Computed values

r2SCAN run on HfRhPtAl (space group I-4m2, #119) finished: N(E_F) including spin-orbit coupling = 0.15 per eV per atom, E_coh with spin-orbit coupling = 6.08 eV atom⁻¹
r2SCAN run on Pd5AlSb (space group P4/mmm, #123) finished: N(E_F) including spin-orbit coupling = 0.26 per eV per atom
r2SCAN run on Rh2HfIn (space group P4/mmm, #123) finished: N(E_F) including spin-orbit coupling = 0.40 per eV per atom
r2SCAN+rVV10 run on Ti5P2Te4 (space group R-3m) finished: N(E_F) including spin-orbit coupling = 0.35 per eV per atom
r2SCAN run on MgRuSb (space group P4/nmm, #129) finished: N(E_F) including spin-orbit coupling = 0.61 per eV per atom
r2SCAN run on Ta2VPt (space group Ama2) finished: N(E_F) including spin-orbit coupling = 0.83 per eV per atom, E_coh with spin-orbit coupling = 6.68 eV atom⁻¹
r2SCAN run on La5RuSn2 (space group Pbam, #55) finished: N(E_F) including spin-orbit coupling = 0.87 per eV per atom
r2SCAN run on Ti2TaPt9 (space group P4/mmm, #123) finished: N(E_F) including spin-orbit coupling = 0.65 per eV per atom, E_coh with spin-orbit coupling = 6.06 eV atom⁻¹
r2SCAN run on Mg3RhAu2 (space group P4/mmm) finished: N(E_F) including spin-orbit coupling = 0.29 per eV per atom
r2SCAN+rVV10 run on AgGe2TeSe2 (space group Cmc2_1, #36) finished: N(E_F) including spin-orbit coupling = 0.33 per eV per atom
r2SCAN run on Tl2MgRh3F12 (space group R-3m) finished: N(E_F) including spin-orbit coupling = 0.23 per eV per atom
r2SCAN run on Ni5RuPt4 (space group P4/mmm, #123) finished: N(E_F) including spin-orbit coupling = 0.96 per eV per atom, E_coh with spin-orbit coupling = 5.01 eV atom⁻¹